DFT results

Calculations on FeB2 [P63/mmc] with PBEsol+DMFT yield a calculated energy band gap of 0.0 eV.